We ran HSE06 on the (11-20) surface of KAuCl2 (P63/mmc) (9.9 Å film) and found that its E_vac − E_VBM is 6.89 eV.
We ran PBEsol on the (100) surface of CdHg2Zn2Te5 (C2) (15.0 Å film) and found that its E_vac − E_VBM is 5.33 eV.
When the (110) surface of Mg2CdN2 (I4/mmm) (4.4 Å film) is calculated with PBEsol, the E_vac − E_VBM is 4.28 eV.
We ran optB88-vdW on the (010) surface of NaPSe3 (C2/m, no. 12) (slab thickness = 15.3 Å) and found that its E_vac − E_VBM is 4.54 eV.
We ran HISS on a neutral S vacancy (next to 1 Mo and 2 Nb) in a sheet of VMoNbS6 (27-atom cell) (remark: doubtful) and found that its E_vac − E_VBM is 6.50 eV.
When a sheet of W2S3Te (P2/m) (2 layers) is calculated with HISS, the E_vac − E_VBM is 6.28 eV.
We ran HSE06+D3(BJ) on a 2D sheet of RaGa2Br6 (R3, no. 146) (4L) (remark: doubtful) and found that its E_vac − E_VBM is 7.36 eV.
When the (001) surface of orthorhombic perovskite YInO3 (slab thickness = 10.9 Å) is calculated with SG4, the E_vac − E_VBM is 5.47 eV.
We ran PBEsol on the (001) surface of YAgSe2 (P-42_1m, no. 113) (slab thickness = 4.3 Å) and found that its E_vac − E_VBM is 5.99 eV.
When the (110) surface of Cs2NaTiF6 (Fm-3m, no. 225) (slab thickness = 9.3 Å) is calculated with PBEsol, the E_vac − E_VBM is 2.12 eV.
We ran PBEsol+D3(BJ) on the (100) surface of HgGeSe (Pmn2_1, no. 31) (slab thickness = 7.8 Å) and found that its E_vac − E_VBM is 4.66 eV.
When the (100) surface of Cs3Rb2I5 (C2/m, no. 12) (slab thickness = 15.3 Å) is calculated with PBEsol, the E_vac − E_VBM is 4.77 eV.